Simulation summary

compound; system; method; remark; net Nb growth per cycle (100 °C) [atoms/nm²]; net Si growth per cycle (100 °C) [atoms/nm²]
thermal ALD of NbSi2 on Si-terminated NbSi2(10-12) from NbH3Cp2, then Si2Cl6, then H2; doses: 10 Pa for 2 s then 100 Pa for 10 s then 100 Pa for 10 s, with 5 s purges; a mean-field microkinetic model on optB88-vdW//rev-vdW-DF2 (worse than guessing on published processes); "this model missed its lab check; the model has no sink for the precursor's carbon, so any that stays limits growth; saturation is unsure, as dense layers rebuild the surface; no growth of NbSi2, with solid Nb6C5 favoured; that may be false, as this functional puts deposition too far uphill"; 0.00; 0.00